## MgMnTe4 (P21/c)
r2SCAN+rVV10 results
average Bader volume per Mg atom: 6.7 Å3
average Bader volume per Mn atom: 14.1 Å3
average Bader volume per Te atom: 37.3 Å3